PbPd2Ce2 [No. 127], (100) surface, t_film = 7.8 Å by HSE06 (remark: doubtful: it includes the strain energy of another functional's geometry) -> surface energy σ 1.25 J/m2
ordered Cd0.6Zn0.4S0.6Te0.4 [No. 119] by PBEsol -> bulk modulus B0 56 GPa
TiCu2Sb [P4/mmm], As substituting for Sb, 1 in 8 by PBEsol -> substitution energy E_sub -0.38 eV
In2Al [Fddd], (010) surface, 9.7 Å film by HSE06 (remark: doubtful) -> DOS near EF (about ±0.2 eV) 0.346 states/eV per atom
GaInSc4N6 [No. 25], neutral missing scandium atom (site 4 of 4), 24 atoms per supercell, pure elements as reference by PET-OMat-S (machine-learned potential) -> ΔEf 9.01 eV
L10 CdPd, (110) surface, t_film = 10.6 Å by PET-OMat-S (machine-learned potential) -> surface energy σ 0.92 J/m2
VTa12 [No. 166] by r²SCAN -> lattice parameter a 5.397 Å, lattice constant c 28.08 Å
Ge [No. 139] by rSCAN -> DOS near EF (about ±0.4 eV) 0.434 states/eV per atom
Ti3RhZn2 [P4mm], (110) surface, 6.6 Å film by HSE06 (remark: doubtful: it includes the strain energy of another functional's geometry) -> surface energy σ 2.00 J/m2
Li2ZrO3 [Cmmm], (100) surface, 4.2 Å film by HSEsol -> VBM depth below vacuum 6.82 eV
Ti6MoCo5 [Cmmm], (010) surface, 12.5 Å film by r²SCAN+rVV10 -> work function φ 4.45 eV
PdNi2Sn4 [R-3m] by PBEsol (remark: without LO-TO splitting) -> highest phonon wavenumber at q = 0 (without LO–TO splitting) 218 cm^-1